Formula	Method	Remark	Result
amorphous Zr oxynitride with 50% N	r2SCAN+rVV10	a learned potential made the glass	harmonic heat capacity (100 K) 0.166 J/(g K); harmonic heat capacity (150 K) 0.260 J/(g K); harmonic heat capacity (200 K) 0.334 J/(g K); harmonic heat capacity (250 K) 0.387 J/(g K); harmonic heat capacity (300 K) 0.426 J/(g K); harmonic heat capacity (400 K) 0.476 J/(g K)
amorphous Hf41Zr39Al20 oxide	r2SCAN+rVV10	a learned potential made the glass	harmonic heat capacity (500 K) 0.443 J/(g K); harmonic heat capacity (600 K) 0.459 J/(g K)
amorphous Al29Hf28Y22Zr21 oxide	r2SCAN+rVV10	a learned potential made the glass	harmonic heat capacity (100 K) 0.155 J/(g K); harmonic heat capacity (150 K) 0.243 J/(g K); harmonic heat capacity (200 K) 0.313 J/(g K); harmonic heat capacity (250 K) 0.366 J/(g K); harmonic heat capacity (300 K) 0.406 J/(g K); harmonic heat capacity (400 K) 0.457 J/(g K)
melt-quenched amorphous In12.8Sn12.1Si10.6O64.5	r2SCAN+rVV10	a learned potential made the glass	harmonic heat capacity (500 K) 0.509 J/(g K); harmonic heat capacity (600 K) 0.531 J/(g K)
melt-quenched amorphous (Si0.77Zr0.23)O2	r2SCAN+rVV10	a learned potential made the glass	harmonic heat capacity (100 K) 0.236 J/(g K); harmonic heat capacity (150 K) 0.364 J/(g K); harmonic heat capacity (200 K) 0.470 J/(g K); harmonic heat capacity (250 K) 0.557 J/(g K); harmonic heat capacity (300 K) 0.629 J/(g K); harmonic heat capacity (400 K) 0.735 J/(g K)
amorphous molybdenum-aluminum-yttrium-zirconium (40 at.% Mo, 23 at.% Al, 20 at.% Y and 17 at.% Zr)	r2SCAN meta-GGA	a learned potential made the glass	harmonic heat capacity (100 K) 0.203 J/(g K); harmonic heat capacity (150 K) 0.254 J/(g K); harmonic heat capacity (200 K) 0.279 J/(g K); harmonic heat capacity (250 K) 0.292 J/(g K); harmonic heat capacity (300 K) 0.300 J/(g K); harmonic heat capacity (400 K) 0.309 J/(g K)
amorphous Zn56Ge30W14 oxide	r2SCAN+rVV10	a learned potential made the glass	harmonic heat capacity (100 K) 0.206 J/(g K); harmonic heat capacity (150 K) 0.292 J/(g K); harmonic heat capacity (200 K) 0.356 J/(g K); harmonic heat capacity (250 K) 0.404 J/(g K); harmonic heat capacity (300 K) 0.441 J/(g K); harmonic heat capacity (400 K) 0.491 J/(g K)
amorphous Zr53Hf32Si15 oxynitride with 38% N	r2SCAN+rVV10	a learned potential made the glass	harmonic heat capacity (500 K) 0.433 J/(g K); harmonic heat capacity (600 K) 0.450 J/(g K)
melt-quenched amorphous arsenic-tellurium (42 at.% As and 58 at.% Te)	r2SCAN+rVV10	a learned potential made the glass	harmonic heat capacity (500 K) 0.234 J/(g K); harmonic heat capacity (600 K) 0.234 J/(g K)
melt-quenched amorphous Zr20.5Ta11O68.5	r2SCAN+rVV10	a learned potential made the glass	harmonic heat capacity (500 K) 0.447 J/(g K); harmonic heat capacity (600 K) 0.463 J/(g K)
melt-quenched amorphous Si23.7Y15.1O43.4N17.7	r2SCAN+rVV10	a learned potential made the glass	harmonic heat capacity (500 K) 0.698 J/(g K); harmonic heat capacity (600 K) 0.735 J/(g K)
melt-quenched amorphous germanium-selenium-sulfur (32 at.% Ge, 44 at.% Se and 24 at.% S)	r2SCAN+rVV10	a learned potential made the glass	harmonic heat capacity (100 K) 0.229 J/(g K); harmonic heat capacity (150 K) 0.286 J/(g K); harmonic heat capacity (200 K) 0.318 J/(g K); harmonic heat capacity (250 K) 0.337 J/(g K); harmonic heat capacity (300 K) 0.349 J/(g K); harmonic heat capacity (400 K) 0.362 J/(g K)
melt-quenched amorphous Zn31.1Si5.9W5O58	r2SCAN+rVV10	a learned potential made the glass	harmonic heat capacity (500 K) 0.545 J/(g K); harmonic heat capacity (600 K) 0.564 J/(g K)
melt-quenched amorphous Hf34.4Al2.6O43.5N19.5	r2SCAN+rVV10	a learned potential made the glass	harmonic heat capacity (100 K) 0.111 J/(g K); harmonic heat capacity (150 K) 0.163 J/(g K); harmonic heat capacity (200 K) 0.205 J/(g K); harmonic heat capacity (250 K) 0.237 J/(g K); harmonic heat capacity (300 K) 0.261 J/(g K); harmonic heat capacity (400 K) 0.291 J/(g K)
melt-quenched amorphous Si23.6Zr5.5Al5.1O65.8	r2SCAN+rVV10	a learned potential made the glass	harmonic heat capacity (500 K) 0.851 J/(g K); harmonic heat capacity (600 K) 0.902 J/(g K)
melt-quenched amorphous (La0.89Al0.11)2O3	r2SCAN+rVV10	a learned potential made the glass	harmonic heat capacity (500 K) 0.386 J/(g K); harmonic heat capacity (600 K) 0.394 J/(g K)
amorphous Si70B25Zr5 oxide	r2SCAN+rVV10	a learned potential made the glass	harmonic heat capacity (500 K) 0.967 J/(g K); harmonic heat capacity (600 K) 1.04 J/(g K)
amorphous Al60La40 oxynitride with 44% N	r2SCAN+rVV10	a learned potential made the glass	harmonic heat capacity (100 K) 0.178 J/(g K); harmonic heat capacity (150 K) 0.269 J/(g K); harmonic heat capacity (200 K) 0.343 J/(g K); harmonic heat capacity (250 K) 0.401 J/(g K); harmonic heat capacity (300 K) 0.445 J/(g K); harmonic heat capacity (400 K) 0.503 J/(g K)
a-TaCu	r2SCAN meta-GGA	a learned potential made the glass; some cells are partly ordered	harmonic heat capacity (500 K) 0.201 J/(g K); harmonic heat capacity (600 K) 0.202 J/(g K)
melt-quenched amorphous Si18.8Y13.4Al4O63.8	r2SCAN+rVV10	a learned potential made the glass	harmonic heat capacity (500 K) 0.726 J/(g K); harmonic heat capacity (600 K) 0.763 J/(g K)
amorphous iron-cobalt-niobium (51 at.% Fe, 36 at.% Co and 13 at.% Nb)	r2SCAN meta-GGA	a learned potential made the glass; some cells are partly ordered	harmonic heat capacity (100 K) 0.228 J/(g K); harmonic heat capacity (150 K) 0.303 J/(g K); harmonic heat capacity (200 K) 0.341 J/(g K); harmonic heat capacity (250 K) 0.361 J/(g K); harmonic heat capacity (300 K) 0.373 J/(g K); harmonic heat capacity (400 K) 0.386 J/(g K)
melt-quenched amorphous La14.3Ta10.5Ge9.2O66	r2SCAN+rVV10	a learned potential made the glass	harmonic heat capacity (500 K) 0.397 J/(g K); harmonic heat capacity (600 K) 0.410 J/(g K)
melt-quenched amorphous Sn22.1Ga6.5In4.3Zn3.3O63.8	r2SCAN+rVV10	a learned potential made the glass	harmonic heat capacity (100 K) 0.166 J/(g K); harmonic heat capacity (150 K) 0.247 J/(g K); harmonic heat capacity (200 K) 0.310 J/(g K); harmonic heat capacity (250 K) 0.358 J/(g K); harmonic heat capacity (300 K) 0.393 J/(g K); harmonic heat capacity (400 K) 0.438 J/(g K)
melt-quenched amorphous Al22.5Si9.9Mg7.1O60.6	r2SCAN+rVV10	a learned potential made the glass	harmonic heat capacity (100 K) 0.244 J/(g K); harmonic heat capacity (150 K) 0.418 J/(g K); harmonic heat capacity (200 K) 0.568 J/(g K); harmonic heat capacity (250 K) 0.691 J/(g K); harmonic heat capacity (300 K) 0.789 J/(g K); harmonic heat capacity (400 K) 0.928 J/(g K)